Calculated properties

an N vacancy near the Si$_3$N$_4$/polar-Al$_{0.25}$Ga$_{0.75}$N interfaces (2.3 Å into the amorphous Si3N4 from interface 2, the N face, (000-1), of Al0.25Ga0.75N against Si3N4, at a site bonded to 3 Si, Fermi level at the VBM of Al0.25Ga0.75N, against N2 molecules) was studied in r2SCAN (remark: one site in one model; the defect moves or rebonds away from this site; not converged with the cell's size; not checked against measurements), where its E^f (q = -1) equals 5.00 eV, its E^f (q = -2) equals 9.79 eV and its E^f (q = -3) equals 13.35 eV.

In on Al's site near the interface of amorphous Al2O3 on amorphous InGaZn4O7 (5.3 Å into the amorphous Al2O3 from interface 1, at a site bonded to 4 O, Fermi level at the VBM of amorphous InGaZn4O7, against tetragonal In and fcc Al) was studied in r2SCAN (remark: one site in one model; not checked against measurements), where its E^f (q = 0) equals 4.20 eV.

Within RPBE//rev-vdW-DF2, SiClF on Si-terminated Mo$_3$Si(110) (remark: the same calculation in rev-vdW-DF2 missed its lab check) is found to have a ΔE$_f$ [HF(g)/SiH$_4$(g)/HCl(g)/H$_2$(g) reference] of -2.05 eV.

CCHCHCCHC adsorbed on Rh(111) precovered with 3.0 I per nm² (1.01 nm² cell) was studied in RPBE//rev-vdW-DF2 (remark: the same calculation in rev-vdW-DF2 missed its lab check on clean surfaces), where its formation energy relative to CH$_4$(g) and H$_2$(g) equals 8.77 eV and its change in adsorbate binding energy from the clean surface (positive = weakened, negative = strengthened) equals 0.44 eV.

Within HSE06, N_O in amorphous In-Zn oxide (In:Zn = 5:1) (at an O site originally bonded to In at 2.09 Å, In at 2.14 Å, In at 2.19 Å, Fermi level at the conduction band minimum, against ½N2 and ½O2) (remark: a learned potential made the glass; not checked against measurements, and a related check on crystals missed; one site in one model) is found to have a defect formation energy E^f[X^q] for q = +1 of 4.42 eV and a defect formation energy E^f[X^q] for q = -1 of 4.77 eV.

atomic N adsorbed on Si-terminated C49-TiSi2(021) (axes a < c < b) was studied in r²SCAN+rVV10//rev-vdW-DF2 (remark: the same calculation in rev-vdW-DF2 missed its lab check), where its formation energy relative to NH$_3$(g) and H$_2$(g) equals -0.44 eV.

molecular N$_2$ at an interstitial site in a-InGaZnO$_4$ generated with a cooling rate of 3 K/ps (at a site beside a void where it rests at charge 0 as an N2 molecule, with N bonded to In at 2.54 Å, and N bonded to no metal, Fermi level at the conduction band minimum, against N2 gas) was studied in r2SCAN (remark: a learned potential made the glass; not checked against measurements; without dispersion; one site in one model), where its defect formation energy E^f[X^q] for q = 0 equals 1.14 eV.

CH$_3$N(CH)CH$_2$ adsorbed on δ-Ni$_2$Si(100) (b < a < c setting) with Ni termination was studied in RPBE//rev-vdW-DF2 (remark: the same calculation in rev-vdW-DF2 missed its lab check), where its formation energy w.r.t. CH$_4$(g) + NH$_3$(g) + H$_2$(g) equals 4.30 eV.

amorphous indium gallium zinc oxide (In:Ga:Zn = 1:3:6 in atomic ratio) with interstitial oxygen (at a site where it rests at charge 0 as a peroxide ion, with O bonded to Ga at 2.25 Å, In at 2.27 Å, and O bonded to Ga at 1.92 Å, Zn at 2.03 Å, Zn at 2.27 Å, Fermi level at the conduction band minimum, against ½O2) was studied in HSE06 (remark: a learned potential made the glass; not checked against measurements, and a related check on crystals missed; one site in one model), where its defect formation energy E^f[X^q] for q = 0 equals 0.84 eV and its defect formation energy E^f[X^q] for q = -2 equals -1.02 eV.

Within rev-vdW-DF2, Al(CH3CH(CH2)CH3)(Me-amd) adsorbed on Al/Rh-terminated RhAl(110) (Me-amd: N,N'-dimethylacetamidinate) (remark: this method missed its lab check) is found to have a reaction energy to form it from solid aluminum and gaseous CH$_4$, NH$_3$ and H$_2$ of 3.75 eV.

SiHCH3 adsorbed on W(110) was studied in r²SCAN+rVV10//rev-vdW-DF2 (remark: the same calculation in rev-vdW-DF2 missed its lab check; some starts fell apart, so it may be short-lived), where its formation energy w.r.t. CH$_4$(g) + SiH$_4$(g) + H$_2$(g) equals -2.14 eV.

Cl_O in amorphous In-Zn oxide (In:Zn = 1:3) (at an O site originally bonded to Zn at 1.98 Å, Zn at 2.03 Å, Zn at 2.04 Å, In at 2.06 Å, Fermi level at the conduction band minimum, against ½Cl2 and ½O2) was studied in HSE06 (remark: a learned potential made the glass; not checked against measurements; one site in one model; the ion has left its site, so it's more like an interstitial near a neutral vacancy), where its defect formation energy E^f[X^q] for q = -1 equals 3.05 eV.